DFT results

Co2Pd3Ni3Ge8 in Pm, +1.6% biaxial strain in the (100) plane, other dimensions held
functional: SevenNet-0 (machine-learned potential)
ΔE vs. the undeformed cell: 5.703 meV/atom
mean in-plane stress σ∥ (positive = tensile): 3.745 GPa

Sn2Ge5Si in P3m1
functional: DFT-PBEsol
ΔEf: 0.07 eV atom⁻¹

Mg4HfTiO8 in C2/m
functional: DFT-PBEsol
remark: doubtful
electron effective mass m*: 1.80 m_e

Y3Ga2Al3N8 in P3m1
functional: RPBE
computed E_gap: 1.58 eV

copper cobalt sulfide (CuCo2S4) in Fd-3m, P = 10 GPa
functional: CHGNet 0.3.0 (machine-learned potential)
remark: without LO-TO splitting
highest phonon wavenumber at q = 0 (without LO–TO splitting): 360 cm-1

YSc3Al3N7 in R3m
functional: PET-OMAD-S (machine-learned potential)
remark: without LO-TO splitting
highest phonon wavenumber at q = 0 (without LO–TO splitting): 703 cm-1

TaAg in P4/nmm
functional: SCAN
mean atomic volume: 17.4 Å³/atom

HfZr2TiSi4 in Pm, -1% (001) biaxial strain
functional: DFT-PBE
ΔE vs. the undeformed cell: 3.408 meV/atom
mean in-plane stress σ∥ (positive = tensile): -3.209 GPa